| Crystal | Space group | Method | Remark | E_form [eV per atom] |
|---|---|---|---|---|
| MgAg2SiTe4 | I-42m, no. 121 | PET-OMAD-S (machine-learned potential) | - | -0.21 |
| Zn4Al3 | P63/m, no. 176 | r²SCAN | - | 0.08 |
| SnGeSi4 | I-4m2, no. 119 | r²SCAN | - | 0.09 |
| YRhZn3Cd | R3m, no. 160 | r²SCAN | - | -0.42 |
| BaSr3Zr2S4Te4 | Amm2, no. 38 | r²SCAN | - | -1.93 |
| Ta2AgF12 | P-1, no. 2 | SG4 | doubtful: it includes the strain energy of another functional's geometry | -2.69 |
| CrPd2Au6 | C2/m, no. 12 | MACE-MPA-0 (machine-learned potential) | not the ground state | -0.04 |
| Sc3GaO | Cmcm, no. 63 | r²SCAN | - | -1.67 |
| VMo4Ir5 | P4/mmm, no. 123 | GGA-PBEsol | - | -0.34 |
| Ni3Si4 | C2/m, no. 12 | r2SCAN+rVV10 | - | -0.38 |
| CuAgAl2S3Te | P1, no. 1 | DFT-LDA | - | -0.70 |
| NbWO5 | C2/c, no. 15 | HSE | doubtful: it includes the strain energy of another functional's geometry | -2.26 |
| MgCd3STe3 | P3m1, no. 156 | HSE | - | -0.76 |
| Al5NP3As | Imm2, no. 44 | PET-OMat-S (machine-learned potential) | - | -0.59 |
| TiRuFeGe | F-43m, no. 216 | r2SCAN+rVV10 | - | -0.52 |
| Ta12SnAu3 | Fm-3, no. 202 | HSE | - | -0.08 |
| Pd7Sn8 | P2/m, no. 10 | GGA-PBEsol | - | -0.52 |
| In2Sb2Te5S | Cm, no. 8 | r2SCAN+D3(BJ)-ATM | - | -0.30 |
| rubidium hexabromotellurate (Rb2TeBr6) | I4/m, no. 87 | r²SCAN | - | -1.32 |
| K2Sb2STe3 | P1, no. 1 | PET-OMat-S (machine-learned potential) | - | -0.57 |
| Sr4Ni3PdSe8 | C2/m, no. 12 | GGA-PBEsol | - | -1.06 |
| Mo3WOs2Te8 | P1, no. 1 | r²SCAN | - | -0.26 |
| lanthanum diselenide (LaSe2) | P21/c, no. 14 | r2SCAN+rVV10+SOC | doubtful: it includes the strain energy of another functional's geometry | -2.04 |
| SrMoNiP2 | I-4m2, no. 119 | BLYP | doubtful: it includes the strain energy of another functional's geometry | -0.72 |